Computed values

RuMnLa (space group Imma) by r2SCAN -> real relative permittivity (n² − k²) at 633 nm 1.3, dielectric loss factor ε″ at 633 nm wavelength 25
AlGaAuCa (space group Cmc2<sub>1</sub>) by r2SCAN -> real relative permittivity (n² − k²) at 633 nm -1.4, dielectric loss factor ε″ at 633 nm wavelength 24
Y3TaB7 (space group Cmcm) by r2SCAN -> real relative permittivity (n² − k²) at 633 nm 4.5, dielectric loss factor ε″ at 633 nm wavelength 12
Pd<sub>5</sub>Hf (space group C2/m) by r2SCAN -> real relative permittivity (n² − k²) at 633 nm 2.3, dielectric loss factor ε″ at 633 nm wavelength 23
Ga<sub>2</sub>Pd<sub>4</sub>LaCa<sub>2</sub> (space group C2/m) by r2SCAN -> real relative permittivity (n² − k²) at 633 nm -6.1, dielectric loss factor ε″ at 633 nm wavelength 9.0
SnInPt<sub>2</sub>Sr (space group P2<sub>1</sub>/m) by r2SCAN -> real relative permittivity (n² − k²) at 633 nm -11, dielectric loss factor ε″ at 633 nm wavelength 16
AuSc (space group Cmcm) by r2SCAN -> real relative permittivity (n² − k²) at 633 nm -9.6, dielectric loss factor ε″ at 633 nm wavelength 14
Pt<sub>4</sub>MgLa<sub>2</sub>Sb<sub>3</sub> (space group P-4m2) by r2SCAN -> real relative permittivity (n² − k²) at 633 nm 2.7, dielectric loss factor ε″ at 633 nm wavelength 15
NiZnBi (space group P21/m) by r2SCAN -> real relative permittivity (n² − k²) at 633 nm -9.1, dielectric loss factor ε″ at 633 nm wavelength 23
Zn<sub>17</sub>AgZr (space group R3m) by r2SCAN -> real relative permittivity (n² − k²) at 633 nm -2.1, dielectric loss factor ε″ at 633 nm wavelength 35
AgCu<sub>3</sub> (space group C2/m) by r2SCAN -> real relative permittivity (n² − k²) at 633 nm -11, dielectric loss factor ε″ at 633 nm wavelength 6.8
Ti<sub>2</sub>ZrHfN<sub>4</sub> (space group P2/m) by r2SCAN -> real relative permittivity (n² − k²) at 633 nm -11, dielectric loss factor ε″ at 633 nm wavelength 3.3
Ir<sub>4</sub>ZrHf<sub>2</sub>Mg (space group R-3m) by r2SCAN -> real relative permittivity (n² − k²) at 633 nm 0.41, dielectric loss factor ε″ at 633 nm wavelength 13
Sn<sub>3</sub>Ga<sub>2</sub>Ba<sub>2</sub> (space group C2/m) by r2SCAN -> real relative permittivity (n² − k²) at 633 nm 7.6, dielectric loss factor ε″ at 633 nm wavelength 25
Ca2Pd4Ga5 (space group Fmmm) by r2SCAN -> real relative permittivity (n² − k²) at 633 nm -5.8, dielectric loss factor ε″ at 633 nm wavelength 13
La4O (space group Pm-3m) by r2SCAN+rVV10 -> real relative permittivity (n² − k²) at 633 nm -16, dielectric loss factor ε″ at 633 nm wavelength 15